[r²SCAN] Sr2Rh4GeSb3 [P-4m2]: Ge quadrupolar coupling magnitude = 40.9 MHz, position of the highest-frequency peak in the germanium NQR spectrum = 6.82 MHz
[r2SCAN+U] Na2Mn(SO4)2 [C2/c]: Mn quadrupolar coupling magnitude = 31.6 MHz, position of the highest-frequency peak in the manganese NQR spectrum = 9.47 MHz, EFG tensor eigenvalue V_zz for S = -0.51 ×10²¹ V/m², quadrupole asymmetry parameter for sulfur = 0.28, S quadrupolar coupling magnitude = 0.849 MHz, position of the highest-frequency peak in the sulfur NQR spectrum = 0.430 MHz
[r²SCAN] CoMnN2 [I-42d]: Mn quadrupolar coupling magnitude = 11.1 MHz, position of the highest-frequency peak in the manganese NQR spectrum = 3.33 MHz, EFG tensor eigenvalue V_zz for N = -1.10 ×10²¹ V/m², quadrupole asymmetry parameter for nitrogen = 0.86, N quadrupolar coupling magnitude = 0.542 MHz, position of the highest-frequency peak in the nitrogen NQR spectrum = 0.523 MHz
[r2SCAN+U] Rb6ZnCoO5 [Cm]: Co quadrupolar coupling magnitude = 50.7 MHz, position of the highest-frequency peak in the cobalt NQR spectrum = 10.4 MHz
[r²SCAN] BeCr2Se4 [Fd-3m]: Cr quadrupolar coupling magnitude = 0.830 MHz, position of the highest-frequency peak in the chromium NQR spectrum = 0.434 MHz, EFG tensor eigenvalue V_zz for Se = 6.36 ×10²¹ V/m², quadrupole asymmetry parameter for selenium = 0.08
[r²SCAN] Mg3RuAg2In3 [P-62m]: Ru quadrupolar coupling magnitude = 33.9 MHz, position of the highest-frequency peak in the ruthenium NQR spectrum = 10.2 MHz, EFG tensor eigenvalue V_zz for Ag = 5.12 ×10²¹ V/m², quadrupole asymmetry parameter for silver = 0.00, EFG tensor eigenvalue V_zz for In = -9.98 ×10²¹ V/m², quadrupole asymmetry parameter for indium = 0.31
[r²SCAN] Ba2Au7Ga2 [C2/m]: Ga quadrupolar coupling magnitude = 25.1 MHz, position of the highest-frequency peak in the gallium NQR spectrum = 13.9 MHz
[r²SCAN] Hf2Pd2Al [P4/mbm]: Pd quadrupolar coupling magnitude = 180 MHz, position of the highest-frequency peak in the palladium NQR spectrum = 52.5 MHz, EFG tensor eigenvalue V_zz for Al = 1.73 ×10²¹ V/m², quadrupole asymmetry parameter for aluminum = 0.00, Al quadrupolar coupling magnitude = 6.14 MHz, position of the highest-frequency peak in the aluminum NQR spectrum = 1.84 MHz